crystal, system, functional, remark, isotropic hyperfine parameter a for ²⁷Al [MHz], b(²⁷Al) = (A∥ − A_iso)/2 [MHz]
aluminum nitride (AlN), "(Vac_N + Hf_Al) complex, charge 0, spin 1, about Cs symmetry, nucleus: Al with 3 N at 1.89 to 1.92 Å, 2.84 Å from the atom with the most spin", r²SCAN on HSE06 geometries, the isotropic part lacks core polarization, 85.8, 8.19
corundum (alumina), "(C_O + C_O) complex, charge +1, spin 1/2, about C1 symmetry, nucleus: Al with 3 O at 1.74 to 1.80 Å and 2 C at 2.02 to 2.06 Å, 2.02 Å from the atom with the most spin", HSE06, the isotropic part lacks core polarization, 16.3, 2.69